* rhombohedral Mg2AsBr (No. 160): r²SCAN+rVV10 (remark: doubtful) hole effective mass (harmonic mean over directions) 0.345 mₑ
* ScAlO3 (Pm-3m): DFT-PBE hole effective mass (harmonic mean over directions) 0.638 mₑ
* silica (SiO$_{2}$) (P6$_{2}$22): GLLB-SC (remark: doubtful) hole effective mass (harmonic mean over directions) 3.508 mₑ
* ordered ZnSe$_{0.875}$Te$_{0.125}$ (R3m): DFT-PBEsol hole effective mass (harmonic mean over directions) 0.269 mₑ
* ScBN$_{2}$ (R3m): DFT-PBE hole effective mass (harmonic mean over directions) 2.795 mₑ
* cinnabar-type mercury telluride, +2% biaxial strain in the (0001) plane: DFT-r2SCAN hole effective mass (harmonic mean over directions) 0.768 mₑ, E$_{strain}$ 1.637 meV per atom, mean in-plane stress σ$_{∥}$ (positive = tensile) 0.372 GPa [measured: unstrained HgTe (F-43m): hole mass 0.5 m_e]
* cubic rubidium lead bromide: DFT-PBEsol hole effective mass (harmonic mean over directions) 0.128 mₑ
* PdSeS (P2$_{1}$/c), -2.4% biaxial strain in the (010) plane: DFT-PBEsol hole effective mass (harmonic mean over directions) 0.764 mₑ, E$_{strain}$ 11.49 meV per atom, mean in-plane stress σ$_{∥}$ (positive = tensile) -3.646 GPa
* ZnAl$_{2}$SnN$_{4}$ (Pm): WC hole effective mass (harmonic mean over directions) 0.491 mₑ
* K$_{6}$NbVSe$_{8}$ (R3): DFT-PBE hole effective mass (harmonic mean over directions) 1.204 mₑ
* W$_{2}$TeO$_{9}$ (Imma), Imma order with 67% unlike pairs: DFT-r2SCAN (remark: doubtful) hole effective mass (harmonic mean over directions) 1.788 mₑ
* KNaGa2O4 (P-1): WC hole effective mass (harmonic mean over directions) 2.093 mₑ, relative energy E$_{rel}$ (reference: C2/m ordering) 2.336 meV per atom
* orthorhombic PbSiS2F2 (No. 31): DFT (LDA) hole effective mass (harmonic mean over directions) 1.353 mₑ
* tetragonal LuYAl2O6 (No. 123), on the lattice of LaYAl2O6: DFT-PBEsol hole effective mass (harmonic mean over directions) 0.745 mₑ
* Li4SnS3O (Cmc21): RPBE hole effective mass (harmonic mean over directions) 0.993 mₑ
* Ge$_{2}$ZrTiO$_{6}$ (P4mm): DFT-PBEsol hole effective mass (harmonic mean over directions) 0.639 mₑ
* BaPbZr$_{2}$O$_{6}$ (I4mm): LDA+U (remark: doubtful) hole effective mass (harmonic mean over directions) 1.103 mₑ
* ordered Ga$_{0.75}$Al$_{0.25}$P (Amm2): PW91 hole effective mass (harmonic mean over directions) 0.226 mₑ
* YGaN$_{2}$ (P3m1): DFT-PBEsol (remark: doubtful) hole effective mass (harmonic mean over directions) 1.670 mₑ
* ordered Sn$_{0.75}$Si$_{0.25}$O$_{2}$ (Pmmm), +2% biaxial strain in the (010) plane, other dimensions held: DFT-PBE hole effective mass (harmonic mean over directions) 2.078 mₑ, mean in-plane stress σ$_{∥}$ (positive = tensile) 9.107 GPa
* TaNb$_{2}$VO$_{10}$ (Pm), at 4.5 GPa: DFT-r2SCAN hole effective mass (harmonic mean over directions) 2.167 mₑ
* MgSiAs2O8 (Amm2), +2% uniaxial strain along [010], other dimensions held: mBJ (remark: doubtful) hole effective mass (harmonic mean over directions) 3.402 mₑ
* ScNiSb (F$\bar{4}$3m), on the lattice of ScPtSb: DFT (LDA) (remark: doubtful: the gap is so narrow that the bands may be inverted) hole effective mass (harmonic mean over directions) 0.283 mₑ
* WMoO6, sheet, +0.5% uniaxial strain along a shortest lattice vector: revTPSS hole effective mass (harmonic mean over directions) 1.185 mₑ